{"compound": "β-gallium sesquioxide", "system": "Co_Ga, 6-fold O-coordinated Ga site, mean distance 2.00 Å, total magnetic moment 1 μB for q = +1 and 0 μB for q = 0", "method": "DFT-r2SCAN", "remark": "the spin is unsure; a lower electronic state was found; the host also self-traps holes; such barriers missed their lab check, and real ones can be far lower", "hole capture barrier from Marcus theory (initial charge state 0) [eV]": 0.00}
{"compound": "2H-tungsten(IV) selenide", "system": "Re_W-N_Se, 2H polytype, at the measured lattice, charge 0, atom: N with 2 W at 2.02 Å and 1 Re at 2.03 Å, part of the defect", "method": "PBEsol ΔSCF on r²SCAN geometries", "remark": "such values missed their lab check", "N 1s BE shift referenced to the nitrogen-on-selenium defect with charge -1 [eV]": 0.57}
{"compound": "alpha-aluminum(III) oxide", "system": "Ir_Al, charge +2, spin 1, about C1 symmetry, nucleus: Ir with 6 O at 1.87 to 1.98 Å, part of the defect and with the most spin", "method": "DFT-HSE06", "atomic spin population (Voronoi partitioning) [electrons]": 1.224, "s-orbital spin population in the atom's PAW sphere [electrons]": 0.074, "integrated p spin density inside the atomic PAW sphere [electrons]": 0.009, "d-projected spin magnetization within the atom's PAW sphere [electrons]": 1.239}
{"compound": "ferroelectric Pca2_1 ZrO2(111) film sandwiched between Ru(0001) electrodes under short-circuit conditions", "system": "6 cation planes thick, hcp Ru strained to fit the film, abrupt single-domain model, polarization counted from cubic fluorite, with 1/2 O removed and 1/2 N added for each outermost cation at its top interface, polarized away from the top interface, planes counted from the interface that the polarization points away from", "method": "r²SCAN+rVV10", "remark": "not checked against measurements", "average cation charge from Bader analysis in cation layer 1 [e]": 2.54, "average cation charge from Bader analysis in cation layer 2 [e]": 2.68, "average cation charge from Bader analysis in cation layer 3 [e]": 2.68, "average cation charge from Bader analysis in cation layer 4 [e]": 2.68, "average cation charge from Bader analysis in cation layer 5 [e]": 2.68, "average cation charge from Bader analysis in cation layer 6 [e]": 2.52}
{"compound": "indium monophosphide", "system": "V_P-N_P, at the global minimum of its migration energy profile", "method": "DD-r²SCAN", "remark": "a rival form or path lies close; the same calculation in r2SCAN missed its lab check", "lowest of the three principal elastic dipole components, charge -1, Fermi level pinned to the VBM (positive = lattice dilation) [eV]": -25.8, "elastic dipole P_mid (intermediate eigenvalue, positive for outward expansion of the crystal), charge -1, EF = VBM [eV]": -24.7, "maximum eigenvalue of the elastic dipole tensor Pij for q = -1 and EF = E_VBM (positive = expansive) [eV]": -13.3}
{"compound": "amorphous In-Ga-Zn oxide (In:Ga:Zn = 5:1:6)", "system": "O atom (bonded to 2 In and 2 Zn; 3.48 Å from the defect) at interstitial H (charge -1; as a hydroxyl; nearest metals Zn at 2.4 Å, Zn at 2.4 Å, Zn at 2.4 Å, Ga at 2.6 Å and In at 2.7 Å)", "method": "HSE06 on r²SCAN geometries", "remark": "such values missed their lab check; a learned potential made the glass; it may ionize in a larger cell; metals trap two of the electrons, and in HSE06 such forms are almost never as stable as charge +1; includes a lasting rearrangement of the glass; the sign means little, as η is near 1", "¹⁷O QCC (C_Q) [MHz]": 0.84}
{"compound": "gaseous HfEt(NMe2)3", "system": "name: tris(dimethylamido)(ethyl)hafnium", "method": "binary-encounter-Bethe (BEB) theory on G0W0 levels//ωB97X-D3(BJ)", "remark": "not checked against measurements", "total electron-impact ionization cross section at 10 eV [Å²]": 1.24, "total electron-impact ionization cross section at 12 eV [Å²]": 2.94, "total electron-impact ionization cross section at 15 eV [Å²]": 6.83, "total electron-impact ionization cross section at 20 eV [Å²]": 15.3, "total electron-impact ionization cross section at 30 eV [Å²]": 27.2, "total electron-impact ionization cross section at 50 eV [Å²]": 36.5}
{"compound": "4H-SiC", "space_group": "P63mc", "system": "Al on Si's site next to Cl on C's site, 4H polytype, charge -1, spin 1/2, on the hexagonal site of C and the quasi-cubic site of Si, about C1 symmetry, nucleus: C with 4 Si at 1.84 to 1.90 Å, 1.84 Å from the atom with the most spin", "method": "r²SCAN on HSE06 geometries", "atomic spin population (Voronoi partitioning) [electrons]": 0.030}